DFT results

We ran r2SCAN on Lu4 N5 Ti1 (I4/m) and found that its shear modulus is 161 GPa and its Young's modulus is 382 GPa. We ran PBEsol on Be1 Rh2 V1 (Fm-3m) and found that its shear modulus is 36 GPa and its Young's modulus is 102 GPa.